The Al-F complex formed by replacing two Cu atoms with one Al and one F in Cu (copper) (space group Fm-3m, cubic) (supercell with 108 lattice sites) was studied in DFT (r2SCAN) (remark: not checked against measurements; only an order of magnitude, with no vibrational entropy), where its log10 of the equilibrium association constant K = [XY]/([X][Y]) in dilute solution at 100 °C (pair and free-solute concentrations per host atom) equals 5.8 and its log10 of the equilibrium association constant K = [XY]/([X][Y]) in dilute solution at 400 °C (pair and free-solute concentrations per host atom) equals 3.1. Within RPBE on rescaled r²SCAN geometries, the Ti_Al-N_i pair in Al (aluminum) (space group Fm-3m, cubic) (supercell with 108 lattice sites) (remark: not checked against measurements; takes r2SCAN's k-mesh correction, which is too large for this functional; the interaction reaches far, so further shells and periodic images may matter; only an order of magnitude, with no vibrational entropy) is found to have a log10 of the equilibrium association constant K = [XY]/([X][Y]) in dilute solution at 100 °C (pair and free-solute concentrations per host atom) of 2.9 and a log10 of the equilibrium association constant K = [XY]/([X][Y]) in dilute solution at 400 °C (pair and free-solute concentrations per host atom) of 2.1. The complex of substitutional Ti_Ir with off-centre O_Ir in Ir (iridium) (space group Fm-3m, cubic) (supercell with 108 lattice sites) was studied in DFT (r2SCAN) (remark: not checked against measurements; may include binding to the vacancy beside O; the interaction reaches far, so further shells and periodic images may matter; only an order of magnitude, with no vibrational entropy), where its log10 of the equilibrium association constant K = [XY]/([X][Y]) in dilute solution at 100 °C (pair and free-solute concentrations per host atom) equals 11.6 and its log10 of the equilibrium association constant K = [XY]/([X][Y]) in dilute solution at 400 °C (pair and free-solute concentrations per host atom) equals 6.6.